First-principles data

* B1 CaPo: DD-RSH-CAM with spin-orbit coupling calculated band gap 1.55 eV
* GaTiO3 in P-3, #147: the RPA on the rivals' mixture (on r²SCAN's orbitals) energy above the rivals' mixture by the RPA 36 meV per atom
* Mg2MnFe3 in P6_3/mmc, #194: r2SCAN meta-GGA formation energy 0.15 eV/atom
* Ruddlesden–Popper Sr3Ti2O7 in I4/mmm, #139: HSE06 hybrid DFT formation energy -3.21 eV/atom
* Ta3VS6 in P6322: r²SCAN+rVV10 formation energy -1.38 eV/atom
* TbCu4Ga in Cmmm, #65: r2SCAN meta-GGA bulk modulus 121 GPa
* CaMg4Zn in Pmma, #51: DFT (PBEsol) formation energy -0.10 eV/atom
* Mn3Ni9Ga4 in P4/mmm: r2SCAN meta-GGA formation energy -0.35 eV/atom
* (001) Ag2SiSe3 surface in P2_1/c, #14: r2SCAN meta-GGA surface energy 0.18 J/m2
* Al4SnSb2Se in I-42m, (101) surface: r²SCAN+rVV10 surface energy 0.77 J/m2
* Mg3ZnTe4 in I-42m, #121: HSEsol electronic permittivity 5.55, lowest optical vibration at Γ 56 cm⁻¹, highest vibration at Γ, with the longitudinal shift 295 cm⁻¹
* behierite (TaBO4): r2SCAN meta-GGA net magnetic moment 0.00 μB/atom
* HgZnS2 in R3m, #160: strained cells' levels (r²SCAN, without spin-orbit coupling) electrons' deformation potential 5.4 eV
* Pd3Ag4 in R-3m: r2SCAN meta-GGA net magnetic moment 0.00 μB/atom
* rock-salt TaC: isotropic Eliashberg theory in r²SCAN superconducting temperature by isotropic Eliashberg theory 11.4 K; vs expt.: superconducting temperature 9.7 K
* Y2Ni12P7 in P-6, #174: r²SCAN with the coupling to phonons Sommerfeld coefficient γ in r2SCAN 34.10 mJ/(mol K²)
* SrZnOSe in P6_3mc, #186: r²SCAN+rVV10 formation energy -2.02 eV/atom
* theta-TaN in P-6m2: r2SCAN meta-GGA formation energy -1.33 eV/atom; vs expt.: TaN (phase not stated): formation enthalpy -58.2 kcal/mol (298 K)
* LaNiCd in Cmcm, #63: r2SCAN meta-GGA net magnetic moment 0.00 μB/atom
* Cd2ZnTe3 in Cc, temperature: 600, bands: hse06, carriers: holes, doping: 19: strained cells' stresses (r²SCAN+rVV10) longitudinal modulus, as AMSET was given it 68 GPa
* (10-14) AgBi3 surface in R-3m, #166: r²SCAN+rVV10 surface energy 0.48 J/m2
* Sc2RhIn in Fm-3m, #225: r2SCAN meta-GGA net magnetic moment 0.00 μB/atom
* Hf2N2S in Immm, #71: r2SCAN meta-GGA net magnetic moment 0.00 μB/atom
* kesterite Ag2FeSnS4: HSE06 hybrid DFT calculated band gap 1.66 eV
* (10-10) Ti3MoGa2 surface in P-3m1, #164: DFT (PBEsol) surface energy 2.39 J/m2
* Sc7Ga2Te2 in Imm2, #44, wavelength: 633, thickness: 10: DFT (PBEsol) redness a* less yellowness b* -4.2
* ZrHSe in P-6m2, #187: G0W0@r²SCAN lifetime of electrons at 2 eV by G0W0 2.17 fs, inelastic mean free path of electrons at 2 eV by G0W0 1.0 nm
* Li4Ba3Bi4 in Immm, #71, gap: HSE06: Meep, on r²SCAN mask's difference in best focus between two pitches 13.0 nm, contrast of the mask's dense lines 94.1 %
* P4S5 in P21: a fit to the RPA's screening (on r²SCAN's bands) inverse range of the screening 1.24 Å⁻¹
* GaMoO4 in I4_1md, #109: HSE06, on the structure from r²SCAN+U, of the electrons alone, at long wavelengths birefringence 0.071, refractive index 2.303
* Sr6SnO8 in Fm-3m, #225: TASK calculated excess of the least direct gap over the band gap in TASK 0.14 eV
* Sc2Ni3Si in R-3m, #166: r2SCAN meta-GGA net magnetic moment 0.00 μB/atom